{"compound": "TiTa2Mo6", "space_group": "P-31m", "method": "hybrid DFT (HSE06)", "theoretical bandgap energy [eV]": 0.00}
{"compound": "Fe8SbAs2P", "space_group": "Imm2", "method": "rev-vdW-DF2", "magnetization M [μB/atom]": 1.04}